DFT results

tetragonal InGa<sub>3</sub>Al<sub>2</sub>N<sub>6</sub> [P-4m2], +1.5% isotropic strain within the (001) plane | DFT-PBE | lowest optical-branch frequency at the BZ center (negative for an imaginary mode) 94.34 cm-1 | mean clamped-ion dielectric constant 6.100
CsCl-type AlRu | PET-OMat-S (machine-learned potential) | polycrystalline longitudinal elastic wave velocity v<sub>l</sub> 6.418 km/s | S-wave velocity of the polycrystalline material 3.498 km/s | Θ<sub>D</sub> (elastic) 487.0 K
cubic Rb<sub>4</sub>Ca<sub>3</sub>CdCl<sub>12</sub> [Im-3m], -0.75% axial strain in the [001] direction | PET-MAD-S 1.6 (machine-learned potential) | elastic strain energy 0.298 meV per atom | σ (uniaxial, tension positive) -0.435 GPa
tetragonal LiFeF<sub>4</sub> [I4<sub>1</sub>/amd], at p = 7.5 GPa | mBJ (remark: not the ground state) | maximum local spin moment 4.317 μ_B
trigonal Cu<sub>2</sub>GaAlO<sub>4</sub> [P-3m1] | DFT-PBEsol | V/N 10.6 Å3/atom
HfZrO4 [P-4m2], -1% uniaxial strain along [100] | vdW-DF2 | theoretical band-gap energy 4.20 eV
trigonal Pb<sub>2</sub>ZnI<sub>6</sub> [P3m1] | DFT-PBEsol | conduction-band effective mass 0.59 m0
trigonal ZnSiN<sub>2</sub> [P3m1] | DFT-PBEsol | hole eff. mass (directional harmonic avg.) 0.622 m0 | arithmetic mean of the Voigt and Reuss shear moduli 94.31 GPa | VRH Young's modulus 241.6 GPa | elastic modulus C<sub>11</sub> 319.3 GPa | elastic modulus C<sub>12</sub> 125.3 GPa
monoclinic BiVS<sub>4</sub> [P2/m], -0.75% axial strain in the [010] direction | PBE+D3(BJ) | elastic strain energy 0.414 meV per atom | σ (uniaxial, tension positive) -0.778 GPa
Ta2NbMo2C5 [I4/mmm], -1% biaxial strain in the (001) plane | PET-OMat-S (machine-learned potential) | elastic strain energy 4.970 meV per atom | average of the two in-plane principal stresses (tension taken as positive) -7.509 GPa
FePd [R-3m], -2% biaxial strain in the (10-10) plane | PET-OMat-S (machine-learned potential) | elastic strain energy 9.456 meV per atom | average of the two in-plane principal stresses (tension taken as positive) -5.623 GPa
1T-CrTe<sub>2</sub>, at the lattice parameters of RhTe<sub>2</sub> | DFT-PBE | density of states at the Fermi level 0.592 states/eV per atom | average Fermi velocity 5.320 10⁵ m/s | degree of spin polarisation around E<sub>F</sub> 15.06 % | maximum local spin moment 3.406 μ_B